Computed values

- BSiPN<sub>4</sub> (space group R3): r²SCAN+D4 low-frequency dielectric constant 6.4
- Sc<sub>2</sub>InYN<sub>4</sub> (space group C2/m): PBEsol (remark: doubtful) low-frequency dielectric constant 49.0